First-principles data

Vanadium occupying the silicon site at a fault with the (4,1) stacking sequence on the (0001) plane of SiC (carborundum) in P6₃mc (4H stacking, Zhdanov indices ordered towards the Si face, total charge +1 e) was studied in r2SCAN (VASP) (remark: not checked against measurements; uncertain by about 0.005 eV from the potential step across the fault), where its energy change on moving the guest from a bulk cubic site on its lower-energy side of the polar fault to the site nearest the fault plane (negative if bound) equals 0.085 eV and its energy change on moving the guest from a bulk cubic site on its lower-energy side of the polar fault to the lowest-energy site near the fault (negative if bound) equals 0.002 eV.
Within PBEsol on r2SCAN geometries, Ge on Si's site at the stacking fault on (0001) in TaSi2 in P6222 (with a shift of 1/6[2-1-10]) (remark: not checked against measurements) is found to have an E_seg at the site nearest the fault plane, negative for binding of -0.040 eV and an E_seg at the most stable site near the fault, negative for binding of -0.062 eV.
Within DFT (r2SCAN), O replacing N at the peak of the γ-surface path for a 1/2[11̄0] displacement on (110) in TiN (titanium(III) nitride) in Fm3̄m (remark: not checked against measurements) is found to have an E_seg at the site nearest the fault plane, negative for binding of -0.383 eV.
Within r2SCAN+rVV10 on rescaled rev-vdW-DF2 geometries, N-substituted PtSi(011) (Si-terminated, one Si → N, site depth 1.9 Å) (axis convention b < a < c, N relaxes away from the substitutional site) (remark: the same calculation in rev-vdW-DF2 missed its lab check on pure metals; metastable, as a structure with a displaced host atom lies lower; reference state: a whole plane shifted sideways, so it may depend on the slab's size) is found to have an E_seg (vs. equivalent site 5.1 Å deep, negative when this site is preferred) of 0.07 eV.
Substitutional Rh solute on the Ag site at a coherent (111) twin boundary in Ag (metallic silver) in Fm3̄m was studied in PBEsol on r2SCAN geometries (remark: not checked against measurements), where its E_seg at the site nearest the fault plane, negative for binding equals 0.040 eV and its E_seg at the most stable site near the fault, negative for binding equals 0.021 eV.
Substitutional P solute on the N site at a coherent (111) twin boundary in BN (boron nitride) in F4̄3m (rotation-type twin, total supercell charge 0) was studied in PBEsol on r2SCAN geometries (remark: not checked against measurements), where its E_seg at the site nearest the fault plane, negative for binding equals -0.111 eV.
Within RPBE on r2SCAN geometries, substitutional Ti solute on the Mo site at a coherent (112) twin boundary in Mo (molybdenum) in Im3̄m (remark: not checked against measurements) is found to have an E_seg at the site nearest the fault plane, negative for binding of 0.105 eV.
Within HSE06 on r2SCAN geometries (VASP), Te on As's site at the antiphase boundary on (110) in GaAs in F-43m (after sliding sideways from the ideal structure, charge +1) (remark: not checked against measurements) is found to have an E_seg at the site nearest the fault plane, negative for binding of 0.188 eV and an E_seg at the most stable site near the fault, negative for binding of 0.002 eV.
Within RPBE on r2SCAN geometries, Ni replacing Cu at the peak of the γ-surface path for a 1/6[112̄] displacement on (111) in Cu (copper) in Fm3̄m (remark: not checked against measurements) is found to have an E_seg at the site nearest the fault plane, negative for binding of 0.028 eV and an E_seg at the most stable site near the fault, negative for binding of -0.003 eV.
Within HSE06 on r2SCAN geometries (VASP), the Zr-on-Ge substitutional defect at the (0001)-plane I3 (T2) SF in Ge (germanium) in P6₃/mmc (q = 0) (remark: not checked against measurements; a lower structure may be missing) is found to have an E_seg at the site nearest the fault plane, negative for binding of 0.337 eV and an E_seg at the most stable site near the fault, negative for binding of -0.005 eV.
Within r2SCAN (VASP), V_Al at the (111) APB in Al₃Sc (scandium trialuminide) in Pm3̄m (displacement vector 1/2[11̄0]) (remark: not checked against measurements) is found to have an E_seg at the site nearest the fault plane, negative for binding of 0.277 eV and an E_seg at the most stable site near the fault, negative for binding of -0.313 eV.
Te_N at the PSF on the (112̄0) plane in AlN (aluminium nitride) in P6₃mc (displacement vector 1/2[11̄01], charge state +1) was studied in PBEsol on r2SCAN geometries (remark: not checked against measurements), where its E_seg at the site nearest the fault plane, negative for binding equals -1.175 eV.